wolframite-type nickel(II) molybdate in P2/c, 300 K; r²SCAN+U; 50% thermal conductivity accumulation frequency: 86 cm^-1; 90% thermal conductivity accumulation frequency: 217 cm^-1
orthorhombic copper silver sulfide (AgCuS) in Pnma; DFT-r2SCAN; phonon free energy at 50 K: 26 meV atom⁻¹; phonon free energy at 100 K: 18 meV atom⁻¹; phonon free energy at 200 K: -9 meV atom⁻¹; phonon free energy at 298 K: -47 meV atom⁻¹; phonon free energy at 600 K: -207 meV atom⁻¹; phonon free energy at 1000 K: -479 meV atom⁻¹